C4F6 in R-3m | HSE06+D3(BJ) | formation energy per atom -1.14 eV per atom